Compound & Symmetry & Functional & Smallest vertical gap relative to the band gap E$_g$, both from DD-r2SCANH [eV] \\
\hline
intermetallic K$_3$Ag$_3$Bi$_2$ & No. 166 & DD-r2SCANH with spin-orbit coupling & 0.00 \\
SnZn$_2$SiN$_4$ & No. 31 & DD-r2SCANH with spin-orbit coupling & 0.00 \\
Sc$_2$Ge$_2$O$_7$ & No. 227 & DD-r2SCANH with spin-orbit coupling & 0.11 \\
ZnH(OH) & P3m1 & DD-r2SCANH with spin-orbit coupling & 1.78 \\